Calculated properties

crystal & space group & system & functional & remark & result \\
\hline
Co$_{2}$ZrLaSi$_{2}$ & No. 164 & -2% biaxial strain in the (0001) plane & r2SCAN meta-GGA & doubtful: two programs disagree under PBEsol & shortest distance from Zr to its first shell of neighbours 2.630 Å \\
ZrW2S5Se & Cm & - & r²SCAN+rVV10 & - & shortest distance from Zr to its first shell of neighbours 2.466 Å; longest distance from Zr to its first shell of neighbours 2.669 Å \\
monoclinic zirconia & - & - & r2SCAN meta-GGA & - & shortest distance from Zr to its first shell of neighbours 2.054 Å; longest distance from Zr to its first shell of neighbours 2.266 Å \\
ZrTeS$_{4}$ & No. 10 & - & HSE06+D3 & - & shortest distance from Zr to its first shell of neighbours 2.565 Å; longest distance from Zr to its first shell of neighbours 2.571 Å \\